Calculated properties

Q: What does PBEsol+D3(BJ) give for Na<sub>3</sub>TeF (Pm-3m, No. 221) (ε<sub>biax</sub> = +1% in the (001) plane)?
A: The theoretical energy band gap is 2.4 eV.

Task: estimate the hybrid DFT (HSE06) result for Cu<sub>2</sub>RhAl<sub>3</sub> (P4/mmm, No. 123) (at the lattice parameters of Ru<sub>2</sub>RhAl<sub>3</sub>).
Answer: theoretical energy band gap 0.0 eV